First-principles data

Task: estimate the r2SCAN+rVV10 result for C18H12N2O4 (space group P-1).
Answer: 2p-projected electron count per C site in the occupied bands 2.7, occupied C 2p band center relative to the valence band maximum -4.54 eV, 1s-projected electron count per H site in the occupied bands 0.7, occupied H 1s band center relative to the valence band maximum -5.22 eV, 2p-projected electron count per O site in the occupied bands 4.4 and occupied O 2p band center relative to the valence band maximum -4.02 eV

Task: estimate the r2SCAN+U result for TiV15O24 (space group P1).
Answer: 3d-projected electron count per Ti site in the occupied bands 1.9, occupied Ti 3d band center relative to the valence band maximum -5.85 eV, 3d-projected electron count per V site in the occupied bands 3.1, occupied V 3d band center relative to the valence band maximum -2.97 eV, 2p-projected electron count per O site in the occupied bands 5.0 and occupied O 2p band center relative to the valence band maximum -5.25 eV

Task: estimate the r2SCAN result for AuSc3Ge3 (space group C2/m).
Answer: Im ε_inter at ħω = 0.5 eV 63, Im ε_inter at ħω = 0.75 eV 53, Im ε_inter at ħω = 1 eV 26, Im ε_inter at ħω = 1.25 eV 17, Im ε_inter at ħω = 1.5 eV 16 and Im ε_inter at ħω = 2 eV 18

Task: estimate the r2SCAN result for In3AuAgPtY3 (space group P-6).
Answer: density of states at the Fermi level with spin-orbit coupling 0.36 per eV per atom

Task: estimate the r2SCAN result for BaCaPtO3 (space group C2/m).
Answer: 5p-projected electron count per Ba site in the occupied bands 5.8, occupied Ba 5p band center relative to the valence band maximum -12.23 eV, 5d-projected electron count per Pt site in the occupied bands 8.3, occupied Pt 5d band center relative to the valence band maximum -2.92 eV, 2p-projected electron count per O site in the occupied bands 5.2 and occupied O 2p band center relative to the valence band maximum -3.40 eV

Task: estimate the r2SCAN result for Sc6Ge2SeS3 (space group C2/m).
Answer: C46 -9.7 GPa

Q: What does r2SCAN give for Sn4CuRh (space group I4/mcm)?
A: The density of states at the Fermi level with spin-orbit coupling is 0.26 per eV per atom.

Task: estimate the r2SCAN+rVV10 result for CsCaGaTe3 (space group Cmcm).
Answer: 5p-projected electron count per Cs site in the occupied bands 6.0, occupied Cs 5p band center relative to the valence band maximum -8.58 eV, 4s-projected electron count per Ga site in the occupied bands 1.2, occupied Ga 4s band center relative to the valence band maximum -6.80 eV, 4p-projected electron count per Ga site in the occupied bands 2.0 and 5s-projected electron count per Te site in the occupied bands 1.8

Q: What does r2SCAN+U+rVV10 give for V2TlCs3Br9 (space group C2/m)?
A: The V/N is 33.6 A^3/atom.

Q: What does r2SCAN give for TaRbN2 (space group I-42d)?
A: The Ta–N nearest-neighbor distance is 1.93 angstrom and the Rb–N nearest-neighbor distance is 3.09 angstrom.

Task: estimate the r2SCAN result for Sc4AsTe2S (space group P2/m).
Answer: Sc 3d projected DOS at the Fermi level (states/eV per Sc atom) 0.81, As 4s projected DOS at the Fermi level (states/eV per As atom) 0.005, As 4p projected DOS at the Fermi level (states/eV per As atom) 0.049, Te 5s projected DOS at the Fermi level (states/eV per Te atom) 0.005, Te 5p projected DOS at the Fermi level (states/eV per Te atom) 0.079 and S 3p projected DOS at the Fermi level (states/eV per S atom) 0.031

Task: estimate the r2SCAN+rVV10 result for UScTe3 (space group Cmcm).
Answer: on-site magnetic moment m_Sc 0.04 μ_B and on-site magnetic moment m_U 2.73 μ_B

Q: What does r2SCAN give for Sc4GeAs2Se (space group P2/m)?
A: The 3d-projected electron count per Sc site in the occupied bands is 1.8, the occupied Sc 3d band center relative to the Fermi level is -2.50 eV, the 4s-projected electron count per Ge site in the occupied bands is 1.5, the occupied Ge 4s band center relative to the Fermi level is -8.17 eV, the 4p-projected electron count per Ge site in the occupied bands is 3.4 and the occupied Ge 4p band center relative to the Fermi level is -1.63 eV.

Task: estimate the r2SCAN result for ScMg2 (space group I4/mmm).
Answer: ωp 4.86 eV, root mean square (RMS) electron velocity on the Fermi surface 5.43 ×10⁵ m/s, resistivity–mean free path product (ρλ) 11.9 ×10⁻¹⁶ Ω m², ωp,min 4.20 eV, largest intraband plasma frequency 5.15 eV and resistivity scaling figure of merit ρλ for the best axis 11.0 ×10⁻¹⁶ Ω m²

Task: estimate the HSE06 result for TiTl2Br6 (space group Fm-3m).
Answer: theoretical energy gap 2.47 eV

Q: What does r2SCAN+rVV10 give for SnNSe (space group P21/c)?
A: The volumetric mass density is 4.22 g cm⁻³.

Task: estimate the r2SCAN+rVV10 result for CsAg3Se2 (space group P-3m1).
Answer: effective mass of electrons in the (001) plane 0.45 mₑ and electron mass parallel to the c-axis 0.42 mₑ

Task: estimate the r2SCAN result for InSc2YO (space group P4/mmm).
Answer: ωp 3.61 eV, root mean square (RMS) electron velocity on the Fermi surface 3.65 ×10⁵ m/s, resistivity–mean free path product (ρλ) 13.9 ×10⁻¹⁶ Ω m², ωp,min 3.57 eV, largest intraband plasma frequency 3.70 eV and resistivity scaling figure of merit ρλ for the best axis 13.9 ×10⁻¹⁶ Ω m²

Q: What does r2SCAN give for Ag2Eu (space group Imma)?
A: The 5d-projected electron count per Eu site in the occupied bands is 1.6, the occupied Eu 5d band center relative to the Fermi level is -2.40 eV, the 4f-projected electron count per Eu site in the occupied bands is 6.9, the occupied Eu 4f band center relative to the Fermi level is -0.41 eV, the 4d-projected electron count per Ag site in the occupied bands is 9.8 and the occupied Ag 4d band center relative to the Fermi level is -5.02 eV.

Q: What does r2SCAN+U give for CaV2O9P2 (space group Pnma)?
A: The C44 is 31.7 GPa, the C55 is 38.1 GPa and the C66 is 64.3 GPa.

Task: estimate the r2SCAN+rVV10 result for C22H18N2O4 (space group P-1).
Answer: principal EFG component Vzz at the N site -7.40 ×10²¹ V/m², ηQ(N) 0.12, magnitude of e²qQ/h at the N site 3.66 MHz and N NQR frequency ν_NQR (highest line) 2.85 MHz

Q: What does r2SCAN+rVV10 shifted to the HSE06 gap give for tetradymite (Bi14Te13S8) (space group R-3)?
A: The index of refraction at 589 nm for light polarized perpendicular to the c-axis is 6.31 and the c-axis refractive index at 589 nm is 5.59.

Q: What does r2SCAN give for Ca3SiAs4 (space group Pnma)?
A: The 3p-projected electron count per Si site in the occupied bands is 2.6, the 4s-projected electron count per As site in the occupied bands is 1.7, the occupied As 4s band center relative to the valence band maximum is -10.31 eV, the 4p-projected electron count per As site in the occupied bands is 4.2 and the occupied As 4p band center relative to the valence band maximum is -2.28 eV.

Task: estimate the HSE06 result for Pb2NaCsCl6 (space group R3).
Answer: theoretical smallest direct band-gap energy Eg,dir 3.88 eV, theoretical band gap with SOC 2.70 eV and theoretical lowest direct bandgap including spin-orbit interaction 2.80 eV

Q: What does r2SCAN give for Zn2GeSiAs4 (space group I-4)?
A: The bulk elastic modulus is 73 GPa.

Q: What does r2SCAN+rVV10 give for CsGdCdS3 (space group Cmcm)?
A: The E_f is -1.68 eV/atom.

Q: What does r2SCAN+rVV10 shifted to the HSE06 gap give for C10H20Cl2N4Pd (space group P2_1/c)?
A: The long-wavelength refractive index is 1.73, the ion-clamped dielectric constant is 2.99, the n at 589 nm is 1.76, the Δn(λ → ∞) is 0.176, the birefringence value (Δn) at λ = 589 nm is 0.197 and the Abbe value is 32.

Q: What does r2SCAN+rVV10 give for NaH7S4O16 (space group P1)?
A: The E_f is -1.34 eV/atom.

Task: estimate the r2SCAN result for Zr5Y (space group P-62m).
Answer: Im ε_inter at ħω = 0.5 eV 51, Im ε_inter at ħω = 0.75 eV 64, Im ε_inter at ħω = 1 eV 51, Im ε_inter at ħω = 1.25 eV 35, Im ε_inter at ħω = 1.5 eV 31 and Im ε_inter at ħω = 2 eV 31

Task: estimate the r2SCAN result for U6Co12Ge4C (space group Im-3m).
Answer: average atomic basin volume of uranium from Bader analysis 18.6 Å³, average atomic basin volume of cobalt from Bader analysis 11.8 Å³, average atomic basin volume of germanium from Bader analysis 16.5 Å³ and average atomic basin volume of carbon from Bader analysis 12.1 Å³

Q: What does r2SCAN give for Hf5Sc (space group Cm)?
A: The CIE L* is 79, the color coordinate a* is -6, the colour coordinate b* is 0.00 and the chroma (C*ab) is 6.

Task: estimate the r2SCAN result for shandite Sn2Rh3S2 (space group R-3m).
Answer: Rh 4d projected DOS at the Fermi level (states/eV per Rh atom) 0.74, Sn 5s projected DOS at the Fermi level (states/eV per Sn atom) 0.18, Sn 5p projected DOS at the Fermi level (states/eV per Sn atom) 0.21 and S 3p projected DOS at the Fermi level (states/eV per S atom) 0.31